Calculated properties

| formula | symmetry | system | functional | remark | result |
|---|---|---|---|---|---|
| cubic BN (F-43m) with Be on 1.56% of the B sites (1.3×10²¹ cm⁻³) | - | periodic array of neutral dopants, at the undoped r2SCAN lattice, no spin-orbit coupling | r²SCAN | not checked against measurements | theoretical forbidden energy gap of the dopant-free host 4.991 eV |
| monoclinic HfO₂ | P2₁/c | complex formed by Si at the Hf position and Si at the Hf position (Si_Hf–Si_Hf), net magnetization 0 μB (q = 0), 1 μB (q = -1) | DD-r2SCAN | one charge is never the lowest (negative U); one vibration describes it poorly; from an extrapolated curve; such values missed their lab check | Huang–Rhys factor in charge state -1, starting from the geometry of charge state 0 87 |
| m-phase Hf₀.₅Zr₀.₅O₂ (P21/c) containing strontium at 3.12% and tungsten at 3.12% of all cations | - | cell and ions relaxed to zero stress, single Hf₁₅Zr₁₅SrWO₆₄ SQS cell | r2SCAN+rVV10 | - | lattice angle β 99.0 degrees; V/N_cation 34.77 Å^3 |
| ZnO | - | Pb at the Zn position (Pb_Zn), charge +1, spin 1/2, about C3v symmetry, nucleus: Zn with 4 O at 1.97 to 1.98 Å, 5.24 Å from the atom with the most spin | PBEsol on HSE06 geometries | - | ⁶⁷Zn quadrupolar coupling constant CQ 1.84 MHz; net unpaired spin inside the atomic Voronoi polyhedron 0.001 electrons |
| Al(dmap) adsorbed on Al-terminated NiAl(100) | - | dmap: 1-dimethylamino-2-propoxide | rev-vdW-DF2 | - | longest C-N bond length in the adsorbate 1.49 Å |
| amorphous 5:1:3 indium-gallium-zinc oxide | - | O atom (bonded to 4 In; to 3 In and 1 Zn without the defect; 4.00 Å from the defect) at an O vacancy (charge +2; the missing O was bonded to 2 In and 2 Zn; nearest metals In at 2.1 Å, Zn at 2.4 Å, In at 2.6 Å, Zn at 2.8 Å and Zn at 2.8 Å) | HSE06 on r2SCAN geometries | such values missed their lab check; a learned potential made the glass; includes a lasting rearrangement of the glass; the sign means little, as η is near 1 | C_Q (e²qQ/h) of ¹⁷O 2.69 MHz |
| O-vacancy center plus extra H in the near-interface region of the HfO₂/Si(001) structure | - | 6.5 Å deep in a-HfO₂ from interface 1 (top (001) surface of Si) | HISS | one site in one model; not checked against measurements | E_bind of H (isolated-atom reference, positive = stable against loss of the atom), same charge +1 with and without the atom 3.77 eV; hydrogen binding energy referenced to the free atom for a Fermi level at the silicon conduction band edge (positive when bound) 3.77 eV |
| reaction [VOF(H₂O)₄]⁺(aq) ⇌ [VOF(OH)(H₂O)₃](aq) + H⁺(aq) | - | - | ωB97M-V/C-PCM//B3LYP-D4 with no outer waters and a literature proton hydration energy | the same calculation in ωB97M-V/SMD missed its lab check | ionisation constant pKa at 25 °C 2.0 |
| GaN | - | complex formed by In at the Ga position and F at the N position (In_Ga–F_N), charge +1, spin 1/2, about Cs symmetry, nucleus: N with 3 Ga at 1.92 Å and 1 In at 2.12 Å, 2.12 Å from the atom with the most spin | HSE06 | this charge is never the stable one | isotropic hyperfine parameter A_iso of ¹⁴N 26.8 MHz; dipolar hyperfine coupling T of ¹⁴N (A∥ = A_iso + 2T) 4.04 MHz; quadrupolar coupling constant CQ for nitrogen-14 -0.28 MHz; EFG asymmetry parameter η 0.86; net unpaired spin inside the atomic Voronoi polyhedron 0.083 electrons; s-projected spin magnetization within the atom's PAW sphere 0.009 electrons |
| amorphous In-Ga-Zn oxide (In:Ga:Zn = 10:1:1) | - | O atom (bonded to 2 In and 1 Ga at 1.84 to 2.12 Å), defect-free, quenched sample 5 | LAK on r2SCAN geometries | such values missed their lab check; a learned potential made the glass | C_Q (e²qQ/h) of ¹⁷O 4.90 MHz |
| reaction TiCpCl3* + Si* → TiCpCl2* + SiCl* on Si-terminated C54-TiSi2(111) precovered with 8.8 Si per nm² | - | slab area 1.82 × 10⁻¹⁴ cm² per cell | harmonic transition-state theory on optB88-vdW//rev-vdW-DF2 | the same calculation in rev-vdW-DF2 missed its lab check on clean surfaces' barriers; the saddle has no imaginary mode on a rigid slab; the surface itself rearranges; the search may have missed a lower arrangement of the layer; may be too fast, as any rise to the separated fragments isn't counted | log10 k_fwd (s⁻¹ per site, unit coverages) at 200 °C -1.7; log10 k_fwd (s⁻¹ per site, unit coverages) at 300 °C 0.6; log10 k_fwd (s⁻¹ per site, unit coverages) at 400 °C 2.2 |
| one Se atom on free-standing graphene bearing a 21.8° tilt boundary built from pentagons and heptagons | - | - | RPBE-D3(0) on r2SCAN+rVV10 geometries | barely checked against measurements | binding energy Eb at the lowest-energy site (with respect to the isolated atom, positive for binding) 0.96 eV |
| a-GaZnO (Ga:Zn = 5:1) | - | O atom (bonded to 3 Ga; 2.86 Å from the defect) at an O vacancy holding two H (charge 0; as two H on metals; the missing O was bonded to 3 Ga; nearest metals Ga at 1.8 Å, Ga at 2.1 Å, Ga at 2.2 Å, Ga at 3.1 Å and Zn at 3.4 Å) | r²SCAN | not checked against measurements; a learned potential made the glass; with the core hole its sign may differ | O 1s binding energy shift in the initial-state approximation, relative to the O mean in the pristine film -0.11 eV; initial-state O 1s core-level binding energy shift relative to the same atom in the defect-free structure 0.18 eV |
| solid Ga(C13H25N2)(Me)2 (C13H25N2 has SMILES CC(=CC(C)=NC(C)(C)C)[N-]C(C)(C)C) | - | molecular crystal, space group Fdd2, 2 formula units per primitive cell, hypothetical packing copied from the Al analogue | r2SCAN+rVV10//rev-vdW-DF2 | the same calculation in rev-vdW-DF2 missed its lab check on differences between like compounds | static energy of sublimation ΔE_sub, phonons and molecular vibrations excluded 116.3 kJ mol⁻¹; subl. enthalpy (298 K, ΔE_static − 2RT approximation) 111.3 kJ mol⁻¹ |
| fluorinated (-111)-oriented surface of monoclinic-phase ZrO₂ with fluorine at 18.0 atoms per square nanometre | - | recoil ejection of ZrF from the surface, ZrF kicked as a whole normal to and out of the surface, 3 Zr-O and 4 Zr-F bonds to the surface, Zr lying 1.80 Å below the top atom, 1.33 nm² lateral cell, 0 K | r²SCAN | not checked against measurements | E_removal (neutral ZrF to infinite separation, unrelaxed) 19.89 eV |
| breaking of the Ge–O bond of cluster Ge(GeH₃)(OH)₂–OGeH₃ (model of the native oxide on germanium) by HF in water | - | 3 extra explicit H2O, [etchant] = 1 M, associative alternative to the lowest pathway found | LC-ωPBE-D3(BJ)/SMD//B3LYP-D4 | this method missed its lab check | Δ‡G at 25 °C (greatest increase from the reactants or any preceding local minimum) 60.7 kJ mol⁻¹ |
| amorphous Si₂N₂O slab with 1.7 NH₂/nm², 3.4 OH/nm² and 3.4 NH/nm² on its surface | - | C atom (in CH3O3S, which has no bond to the surface; bonded to 3 H and S) of reacted MeSO3H (split into CH3O3S (with no bond to the surface) and H (on N)), adsorption density 0.85 nm⁻² | PBEsol ΔSCF on r2SCAN+rVV10 geometries | its lab check passed, but had no case like this; one small patch, and a learned potential made the glass; the surface is metastable, as it has a lower form; other products may be lower | C 1s core-level binding energy (CLBE, from the surface's pre-adsorption vacuum level, aligned to one measured peak) 290.10 eV |
| HfB₂ | P6/mmm | Ir at the B position (Ir_B), chemical-potential range limited by precipitation of the pure elements or by vacancies forming spontaneously, without other compounds as competing phases | r²SCAN | not checked against measurements; may not be converged with the cell's size | dissolution energy of Ir from bulk Ir (Hf-rich) 3.15 eV; dissolution energy of Ir from bulk Ir (B-rich) 4.76 eV |
| hexagonal La₂O₃ | - | Ti at the La position (Ti_La), spin-polarized, total moment 1 μB at charge state 0 and 0 μB at charge state -1, not the lowest-energy structure but a metastable one at charge state -1 | r²SCAN | the host also self-traps holes; such values missed their lab check | emission FWHM at 0 K for hole capture in charge state -1 0.46 eV |
| CoSi | P2₁3 | unsupported 1.1-nm-thick nanosheet with (100) faces, made, 20-atomic-layer slab, both sides Co/Si-terminated and cleaved 0.87 Å above the next Co/Si plane, top side covered by an ordered Cl overlayer (5.2 atoms nm⁻²), at 300 K, current parallel to the more conductive in-plane <100> axis | RPBE on rescaled r2SCAN geometries | not checked against measurements; functionals differ widely on its moments | width-normalized ballistic conductance at ΔEF = -0.2 eV 4.78 G₀/nm; width-normalized ballistic conductance at ΔEF = -0.1 eV 3.94 G₀/nm; width-normalized ballistic conductance at ΔEF = +0.1 eV 3.98 G₀/nm; width-normalized ballistic conductance at ΔEF = +0.2 eV 3.24 G₀/nm |
| near-interfacial V_Si center in a Si₄O₅N₂-on-Si(001) stack | - | 3.4 Å from interface 1 on the Si side | HISS | one site in one model; one charge is only metastable; the defect moves or rebonds away from this site; a nearby site is lower; a lower state of another sort isn't counted; the same calculation in HSE06 missed its lab check | ε(-2/-3) − E_VBM, Si 1.76 eV |
| InGaZnO₄ | P2/m | complex formed by a missing Zn atom and antisite Ga on the Zn sublattice (V_Zn–Ga_Zn), ordered cation arrangement, net magnetization 1 μB (q = 0), 0 μB (q = -1) | DD-r2SCAN | one charge is never the lowest (negative U); such values missed their lab check | photon energy of vertical emission on electron capture at charge 0, if radiative 1.35 eV; vertical defect-to-conduction-band transition energy, initial charge -1 3.66 eV; vertical PL energy, valence band hole captured by the defect at q = -1 0.42 eV; E_opt (vertical), hole photoionization to the valence band from charge 0 2.73 eV |
| H interstitial adjacent to the Ga-terminated GaAs(001)/HfO₂ interface | - | 5.4 Å into the GaAs from interface 2, the lower cation-terminated (001) face of GaAs against HfO2, bonded to 1 As + 1 Ga at charge +1, bonded to 1 Ga at charge -1 | HISS | one site in one model; a metastable level in HSE06; its depth differs with its charge; the same calculation in HSE06 missed its lab check | thermodynamic charge transition level ε(0/-1) referenced to the GaAs valence band maximum 0.72 eV |
| monoclinic Ga₂O₃ | - | complex formed by interstitial O and In at the Ga position (Oᵢ–In_Ga), energetically preferred configuration in each charge state | DD-r2SCAN | the pair may not be bound; the supercell may bias an open shell's anisotropy; not checked against measurements | lowest eigenvalue of the elastic dipole tensor in charge state +1, with the Fermi level at the VBM (positive for lattice expansion) 17.6 eV; intermediate principal value of the elastic dipole tensor (positive = expansive) for charge state +1, Fermi level at the VBM 21.7 eV; maximum eigenvalue of the elastic dipole tensor Pij for q = +1 and EF = E_VBM (positive = expansive) 21.9 eV |
| first intermediate in the aqueous oxidation of the Si-Si bond of Si(SiH3)(OH)2-SiH3 (a cluster model of silicon) by H2O2 | - | 2 further explicit waters, etchant at 1 mol/L, multistep oxidation; at this point: adduct | ωB97M-V/SMD//B3LYP-D4 | - | Wiberg bond index of the Si–Si bond to the leaving group 0.90; intrinsic atomic orbital partial charge on the central silicon atom 1.11 e; IAO charge on the leaving Si 0.29 e |
| hydrolysis of the Si–C bond of Si(OH)₃-CH₃ (a low-k organosilicate cluster model) in aqueous solution | - | cluster + 6 explicit waters, pure water medium, dissociative | r2SCAN-D4/SMD//B3LYP-D4 | this method missed its lab check | free energy of the pre-reaction complex with respect to the isolated reactants at 25 °C 2.9 kJ mol⁻¹; Gibbs energy of the first transition state relative to the separated reactants (Si-C breaks and 3 H transfers, 25 °C) 168.3 kJ/mol; free energy of the bond-cleaved intermediate (no replacement group bound) with respect to the isolated reactants at 25 °C 100.3 kJ mol⁻¹; relative free energy of the product complex (PC) at 25 °C, with the sum of the isolated reactants set to zero -85.7 kJ mol⁻¹ |
| alpha-Al₂O₃ | R-3c | Nb at the Al position (Nb_Al), charge +1, spin 1/2, about C1 symmetry, nucleus: O with 3 Al at 1.86 to 2.03 Å and 1 Nb at 2.09 Å, 2.09 Å from the atom with the most spin | r2SCAN on HSE06 geometries | - | ¹⁷O NQCC 2.64 MHz; net unpaired spin inside the atomic Voronoi polyhedron 0.040 electrons |
| ZrO₂ in the monoclinic P21/c phase, La substituting on 6.25% of cation sites and F on 3.12% of anion sites | - | cell and ions relaxed to zero stress, single Zr₃₀La₂O₆₂F₂ SQS cell | r2SCAN+rVV10 | - | mean qB(F) -0.81 e |
| bare (0001) face of Ru | - | one impact of a neutral 15 eV Ar atom, normal incidence, impact parameters 0.77 Å to top-layer Ru and 1.30 Å to Ru at depth 2.0 Å, slab at 0 K, depth measured from the topmost host atom, positive inward | r2SCAN molecular dynamics | one trajectory, not a mean | projectile depth at 1.3 fs -4.04 Å; projectile depth at 8.9 fs -3.39 Å; projectile depth at 16.6 fs -2.74 Å; projectile depth at 24.3 fs -2.09 Å; projectile depth at 35.2 fs -1.37 Å; projectile depth at 52.2 fs -1.46 Å |
| InGaAs₂ | - | In primary knock-on atom (PKA), CuAu-ordered ZB, knock-on atom with 4 As neighbours, 144-atom box at 0 K, recoil direction [0.59 -0.24 1], 47° off the nearest bond, undeflected path passing 1.1 Å from the As atom 4.7 Å ahead, single 13.1 eV recoil run | r2SCAN molecular dynamics | - | recoil atom displacement after 834.42 fs 4.32 Å; recoil atom displacement after 1254.42 fs 4.05 Å |
| elementary step CH₃CH₂I* → CH₂CH₂I* + H* on PF₃-covered Mo(110) with 3.6 preadsorbed PF₃ per nm² | - | slab area 1.12 × 10⁻¹⁴ cm² per cell | optB88-vdW//rev-vdW-DF2 | the same calculation in rev-vdW-DF2 missed its lab check on clean surfaces' barriers; any barrier to entering the layer is left out; the saddle is mainly another motion than the bond's breaking; further bonds break past the saddle | saddle-point energy with respect to the gaseous reactant -1.54 eV |
| Ge(100)-(2×1) with one OH and one H per dimer, all OH on the same side of the dimer row | - | reaction O-H* + MgCp2 → O-Mg(C5H5)* + CpH (first ligand exchange), slab model with a 1.28 nm² lateral cell | r2SCAN+rVV10 | not checked against measurements | adsorption energy prior to reaction, negative for binding -1.03 eV; reaction energy from separated reactants to separated products -0.60 eV; reaction energy at the most stable site found, from separated reactants to separated products -0.72 eV; reaction energy excluding product desorption (separated reactants to adsorbed products) -0.95 eV; desorption energy of the gas-phase product 0.34 eV |